DFT results

[r2SCAN meta-GGA] Sc4C2TeSe [P-6m2]: absorption of a small sphere in water (400 to 700 nm) = 13 μm²/μm³, absorption of a small sphere in water (700 to 1350 nm) = 6.6 μm²/μm³
[r2SCAN meta-GGA] Ca-Pd-Sn compound Ca5Pd6Sn [#71]: absorption of a small sphere in water (400 to 700 nm) = 35 μm²/μm³, absorption of a small sphere in water (700 to 1350 nm) = 4.9 μm²/μm³
[r2SCAN meta-GGA] Ca2Cu4AlGe3 (calcium copper aluminum germanide) [#115]: absorption of a small sphere in water (400 to 700 nm) = 25 μm²/μm³, absorption of a small sphere in water (700 to 1350 nm) = 6.2 μm²/μm³
[r2SCAN meta-GGA] La6Ag3N2 (lanthanum silver nitride) [#139]: absorption of a small sphere in water (400 to 700 nm) = 31 μm²/μm³, absorption of a small sphere in water (700 to 1350 nm) = 8.1 μm²/μm³
[r²SCAN+rVV10] AgBi2SbTe4 [#10]: absorption of a small sphere in water (400 to 700 nm) = 8.6 μm²/μm³, absorption of a small sphere in water (700 to 1350 nm) = 3.9 μm²/μm³
[r2SCAN meta-GGA] Sc2Ni2Si (scandium nickel silicide) [#15]: absorption of a small sphere in water (400 to 700 nm) = 17 μm²/μm³, absorption of a small sphere in water (700 to 1350 nm) = 5.7 μm²/μm³
[r2SCAN meta-GGA] Zr2Fe3Co [P63/mmc]: absorption of a small sphere in water (400 to 700 nm) = 13 μm²/μm³, absorption of a small sphere in water (700 to 1350 nm) = 3.5 μm²/μm³
[r2SCAN meta-GGA] Y-Au-Zn compound Y2Au2Zn3 [#12]: absorption of a small sphere in water (400 to 700 nm) = 24 μm²/μm³, absorption of a small sphere in water (700 to 1350 nm) = 4.3 μm²/μm³
[r²SCAN+rVV10] SrZn2Bi2 [Fmmm]: absorption of a small sphere in water (400 to 700 nm) = 14 μm²/μm³, absorption of a small sphere in water (700 to 1350 nm) = 4.4 μm²/μm³
[r2SCAN meta-GGA] Mg-Ir-Zn compound Mg6IrZn12 [#148]: absorption of a small sphere in water (400 to 700 nm) = 11 μm²/μm³, absorption of a small sphere in water (700 to 1350 nm) = 2.5 μm²/μm³
[r2SCAN meta-GGA] Ag2Au2Zn [C2/c]: absorption of a small sphere in water (400 to 700 nm) = 30 μm²/μm³, absorption of a small sphere in water (700 to 1350 nm) = 1.4 μm²/μm³
[r2SCAN meta-GGA] TiIrO4 [Cmmm]: absorption of a small sphere in water (400 to 700 nm) = 13 μm²/μm³, absorption of a small sphere in water (700 to 1350 nm) = 11 μm²/μm³
[r2SCAN meta-GGA] Fe-Co compound FeCo5 [#164]: absorption of a small sphere in water (400 to 700 nm) = 16 μm²/μm³, absorption of a small sphere in water (700 to 1350 nm) = 4.8 μm²/μm³
[r²SCAN+rVV10] Ba2PdS3 (barium palladium sulfide) [#71]: absorption of a small sphere in water (400 to 700 nm) = 6.5 μm²/μm³, absorption of a small sphere in water (700 to 1350 nm) = 6.1 μm²/μm³
[r2SCAN meta-GGA] Fe-Pd compound FePd8 [#139]: absorption of a small sphere in water (400 to 700 nm) = 14 μm²/μm³, absorption of a small sphere in water (700 to 1350 nm) = 2.9 μm²/μm³
[r2SCAN meta-GGA] La6Ru2Ga [C2/m]: absorption of a small sphere in water (400 to 700 nm) = 14 μm²/μm³, absorption of a small sphere in water (700 to 1350 nm) = 4.9 μm²/μm³